First-principles data

At the r²SCAN level, ordered PtSe0.5S0.5 (No. 115) (calculated at 300 K) shows a phonon frequency at 50% of cumulative κ_lat (grain size 100 nm) of 69 cm^-1 and a phonon frequency at 90% of cumulative κ_lat (grain size 100 nm) of 121 cm^-1.

According to r²SCAN+U, Ca2TaWO6 (No. 14) (calculated at 300 K) has a phonon frequency at 50% of cumulative κ_lat (grain size 100 nm) of 80 cm^-1 and a phonon frequency at 90% of cumulative κ_lat (grain size 100 nm) of 266 cm^-1.

At the r²SCAN level, perovskite copper selenite (calculated at 600 K) shows a phonon frequency at 50% of cumulative κ_lat (grain size 100 nm) of 66 cm^-1 and a phonon frequency at 90% of cumulative κ_lat (grain size 100 nm) of 210 cm^-1.

At the r²SCAN+rVV10 level, MgSb4Te7 (No. 164) (calculated at 300 K) shows a phonon frequency at 50% of cumulative κ_lat (grain size 100 nm) of 43 cm^-1 and a phonon frequency at 90% of cumulative κ_lat (grain size 100 nm) of 107 cm^-1.

According to r²SCAN, EuAl2S4 (Cccm) (at 600 K) has a phonon frequency at 50% of cumulative κ_lat (grain size 100 nm) of 129 cm^-1 and a phonon frequency at 90% of cumulative κ_lat (grain size 100 nm) of 281 cm^-1.

According to r²SCAN, YScSi2O7 (No. 5) (calculated at 600 K) has a phonon frequency at 50% of cumulative κ_lat (grain size 100 nm) of 94 cm^-1 and a phonon frequency at 90% of cumulative κ_lat (grain size 100 nm) of 443 cm^-1.

At the r²SCAN level, FeRuP4 (No. 10) (calculated at 300 K) shows a phonon frequency at 50% of cumulative κ_lat (grain size 100 nm) of 188 cm^-1 and a phonon frequency at 90% of cumulative κ_lat (grain size 100 nm) of 317 cm^-1.

According to r²SCAN, ordered Ba0.5Ca0.5MgGe (No. 164) (calculated at 300 K) has a phonon frequency at 50% of cumulative κ_lat (grain size 100 nm) of 53 cm^-1 and a phonon frequency at 90% of cumulative κ_lat (grain size 100 nm) of 159 cm^-1.